r²SCAN predicts that an interstitial hydrogen atom paired with a substitutional phosphorus atom on the copper site in Cu in #225 (108-site supercell) (remark: not checked against measurements) has a binding energy (of the most stable configuration found, positive if they attract) of -0.013 eV.